Within r2SCAN-D4//ωB97X-D3(BJ), gaseous HfI(NMe2)3 (name: tris(dimethylamido)iodohafnium) (remark: not checked against measurements; the ion is at best metastable; a dipole-bound anion wouldn't show in this basis) is found to have an EA (adiabatic) of -0.14 eV. The model's 33 Al atoms bonded to four O in the amorphous Al2O3 in a stack of TiN(001)/a-Al2O3/TiN(001) stack was studied in PBEsol on r2SCAN geometries (remark: atoms' shifts narrowly missed their lab check; one small model of the interface; the stack has a lower, rebuilt form; the shift's zero is unsure by a few tenths of an eV; the frozen core made Al's shifts 12% off in test molecules), where its avg. initial-state Al 2p BE shift vs. the mean BE in a-Al2O3, 3–5.5 Å from the metal equals 0.02 eV, its minimum initial-state contribution to the Al 2p binding-energy shift, measured from the mean line 3 to 5.5 Å into the amorphous Al2O3 from the metal equals -0.73 eV and its max. initial-state Al 2p BE shift vs. the mean BE in a-Al2O3, 3–5.5 Å from the metal equals 0.81 eV. Within PBEsol on r2SCAN geometries, an extra Cu atom in fluorosilicate glass (SiOF) with 7% F (total charge +1, sample mean over the set of cells) (remark: not checked against measurements; the glass is a bond-switching model) is found to have a migration energy barrier to a distance of 10 Å, referenced to the lowest site of 0.63 eV. Within rev-vdW-DF2, the band of the rock of SiH3 bonded to Si (2 modes per cell) at the reacting site after the step Si2H6(g) → Si2H5* + H* (at an adatom and the nearest rest atom (bare Si and bare Si)) on clean Si(111)-2×2 with adatoms (1.5 nm² per periodic cell) (remark: not checked against measurements; the product may have lower forms) is found to have an out-of-plane IR intensity per cell of 12 km/mol. Pb on Ga's site in ZnInGaO4 [R3m] was studied in r2SCAN, where its Bader charge of the Pb atom in charge state +1 equals 2.12 e. Within LDA on rescaled PBEsol geometries, the step along [1-11] on the (110) surface of NiAl [Pm-3m] (unreconstructed, one layer high, from the vicinal (4 3 -1) surface with terraces 8.2 Å wide) (remark: such dipoles came out smaller than the few measured ones) is found to have a step dipole moment per repeat unit (positive when it reduces the work function) of 0.167 D. Within transition-state theory on RPBE//r2SCAN+rVV10, the ligand transfer F* + SnCl4 → Cl* + SnFCl3, which hands Cl to a top Zn atom (originally bonded to 4 F and 1 O) on fluorinated (10-10)-oriented wurtzite ZnO, fluorine areal density 11.9×10¹⁴ cm⁻² (1.34 nm² slab cell) (remark: r2SCAN+rVV10 missed its lab check on barriers; a higher saddle may lie on the way; much of the barrier may be the way back from a partly reacted state; the products lie above the transition state; the surface is metastable, as it has a lower form) is found to have a log10 r (r in s⁻¹ per free site) from the gas phase at 1 Torr, 150 °C of -17.3, a log10 r (r in s⁻¹ per free site) from the gas phase at 1 Torr, 250 °C of -13.9 and a log10 r (r in s⁻¹ per free site) from the gas phase at 1 Torr, 350 °C of -11.6. Within scalar-relativistic r2SCAN, an isolated system of one neutral lithium atom and one neutral osmium atom (energetically most favorable electronic state identified) is found to have a ΔE from the lowest to the next-lowest electronic configuration found at R = 0.2 Å of 0.70 eV, a ΔE from the lowest to the next-lowest electronic configuration found at R = 0.25 Å of 0.35 eV, a ΔE from the lowest to the next-lowest electronic configuration found at R = 0.3 Å of 0.14 eV, a ΔE from the lowest to the next-lowest electronic configuration found at R = 0.35 Å of 0.76 eV, a ΔE from the lowest to the next-lowest electronic configuration found at R = 1.2 Å of 0.45 eV and a ΔE from the lowest to the next-lowest electronic configuration found at R = 1.3 Å of 0.22 eV. SiMe3(OH) adsorbed on amorphous HfO2 with 6.7 OH per nm² (undissociated, 0.84 molecules/nm²) was studied in RPBE-D3//r2SCAN+rVV10 (remark: not checked against measurements; one small patch, and a learned potential made the glass), where its adsorption energy, defined as E(adsorbate/surface) − E(surface) − E(free adsorbate) equals -1.13 eV. loss of one H atom from adsorbed CH3NH2 to the surface, forming CH2NH2* and H*, on Si-terminated NiSi2(111) was studied in r2SCAN+rVV10//rev-vdW-DF2 (remark: not checked against measurements), where its reaction energy with each species adsorbed separately equals 0.27 eV. Within r2SCAN on r2SCAN+rVV10 geometries, a surface Ru atom (bonded to 9 Ru, and to P of the adsorbate; 0.1 Å above the adsorbate-free surface's top heavy atom) beside intact adsorbed PH3 on pristine ruthenium (0001) substrate (0.99 nm⁻² coverage) (remark: at best metastable, as a reacted form is lower) is found to have a ground-state Bader charge of Ru of -0.11 e and a Q_Bader of Ru (final state, incl. core-hole charge) of -0.40 e. Within a mean-field microkinetic model on r2SCAN+rVV10//rev-vdW-DF2 (worse than guessing on published processes), thermal ALD of Mo on Mo(110) from MoCl4, then (CH3)3CNH2 (doses: 10 Pa for 2 s then 100 Pa for 10 s, with 5 s purges) (remark: this model missed its lab check; no growth of Mo; that may be false, as this functional puts deposition too far uphill) is found to have a net Mo growth per cycle at 100 °C of 0.00 atoms/nm², a net Mo growth per cycle at 200 °C of 0.00 atoms/nm² and a net Mo growth per cycle at 300 °C of 0.00 atoms/nm².